Simulation summary

Sr2Pd3ZnSi4 (C222), Ga substitutional on Si (site 3 of 3), substitution level 1/12 by PBEsol => density of states N(E) averaged over approximately E_F ± 0.4 eV 0.411 states/eV per atom
La2Pt3AgSi4 (P-4m2), Ge substitutional on Si (site 1 of 3), 25% Ge doping by r²SCAN => density of states N(E) averaged over approximately E_F ± 0.4 eV 0.418 states/eV per atom
Zr2Nb2C3 (C2/m) by PBEsol => density of states N(E) averaged over approximately E_F ± 0.4 eV 0.322 states/eV per atom, Voigt–Reuss–Hill shear modulus 140.5 GPa, Hill-averaged Young's modulus 344.9 GPa, ν_VRH 0.227, polycrystalline longitudinal sound velocity 7.475 km s⁻¹, transverse elastic wave velocity in the polycrystal 4.441 km s⁻¹
MoCuAl2 (P4/mmm), In substitutional on Al, 12.5% In doping by LDA => density of states N(E) averaged over approximately E_F ± 0.4 eV 0.569 states/eV per atom, net μ_spin per cell 0.000 Bohr magnetons, highest spin moment of any atom 0.000 Bohr magnetons
Ta7BiGa4C4 (P-3m1), distant pair by HSE06 => density of states N(E) averaged over approximately E_F ± 0.4 eV 0.312 states/eV per atom
Nb4C2SiSn (P-6m2) by r²SCAN+SOC => density of states N(E) averaged over approximately E_F ± 0.4 eV 0.450 states/eV per atom
Ta5NbC3 (P3m1), W substitutional on Ta (site 4 of 5), substitution level 1/20 by mBEEF => density of states N(E) averaged over approximately E_F ± 0.4 eV 0.295 states/eV per atom
SrRhPF (P4/nmm), Ga substitutional on Rh, substitution level 1/8 by PBEsol => density of states N(E) averaged over approximately E_F ± 0.4 eV 0.361 states/eV per atom
Zr2PtGe2 (P4/mbm) by HSE06 (remark: doubtful: the average over energy may be far from the value at the Fermi level itself, and can even change the other way) => density of states N(E) averaged over approximately E_F ± 0.4 eV 0.347 states/eV per atom
Hf4GaC2Se (P-6m2), Pb substitutional on Ga, substitution level 1/4 by r²SCAN => density of states N(E) averaged over approximately E_F ± 0.4 eV 0.227 states/eV per atom
CrRh4Ga3 (R-3m), neutral Rh-on-Ga antisite (8-fold site), 32 atoms/cell by PBEsol => density of states N(E) averaged over approximately E_F ± 0.4 eV 0.721 states/eV per atom, spin polarisation near the Fermi level 44.44 %, net μ_spin per cell 12.24 Bohr magnetons, highest spin moment of any atom 2.681 Bohr magnetons
MnFePtNi (Imm2), Li substituting for Ni, 1 in 8 by r²SCAN => density of states N(E) averaged over approximately E_F ± 0.4 eV 0.890 states/eV per atom, spin polarisation near the Fermi level -2.84 %, net μ_spin per cell 0.407 Bohr magnetons, highest spin moment of any atom 3.643 Bohr magnetons
Pd2AuBi (Fm-3m), Si substituting for Bi, 1 in 8 by vdW-DF3-opt1 => density of states N(E) averaged over approximately E_F ± 0.4 eV 0.378 states/eV per atom
Ba2Au3Sn4As (P-4m2), neutral Au-on-Sn antisite (site 1 of 3), 30-atom cell by r²SCAN+SOC => density of states N(E) averaged over approximately E_F ± 0.4 eV 0.416 states/eV per atom
Sr4Au5Ge3 (Cm) by r²SCAN => density of states N(E) averaged over approximately E_F ± 0.4 eV 0.298 states/eV per atom
Ag2CuSbSe4 (I-42m), Li substitutional on Ag, substitution level 1/8 by r²SCAN => density of states N(E) averaged over approximately E_F ± 0.4 eV 0.260 states/eV per atom
NiAg7Au4In4 (P-43m) by HSE06 => density of states N(E) averaged over approximately E_F ± 0.4 eV 0.262 states/eV per atom
Ti2PdN (R-3m), neutral Pd-site vacancy, 28 atoms/cell by HSE06 (remark: doubtful: the average over energy may be far from the value at the Fermi level itself, and can even change the other way) => density of states N(E) averaged over approximately E_F ± 0.4 eV 0.493 states/eV per atom
Pt2Cu3 (Pm) by r²SCAN+rVV10 => density of states N(E) averaged over approximately E_F ± 0.4 eV 0.525 states/eV per atom
Rh2Al3 (P-3m1), neutral native Rh interstitial, 30 atoms/cell by r²SCAN => density of states N(E) averaged over approximately E_F ± 0.4 eV 0.369 states/eV per atom
ScTiNi4AlGa (Imm2) by HSE06 => density of states N(E) averaged over approximately E_F ± 0.4 eV 0.525 states/eV per atom
Sc8SnSb5 (I-4), Pb substitutional on Sb (site 1 of 2), substitution level 1/10 by HSE06 => density of states N(E) averaged over approximately E_F ± 0.4 eV 0.779 states/eV per atom
Rh2CuSi (P4/mmm), neutral Rh-on-Cu antisite, 32 atoms/cell by PBEsol => density of states N(E) averaged over approximately E_F ± 0.4 eV 0.623 states/eV per atom
Mg2Rh5B4 (Fmmm), N substitutional on B, 25% N doping by rev-vdW-DF2 => density of states N(E) averaged over approximately E_F ± 0.4 eV 0.343 states/eV per atom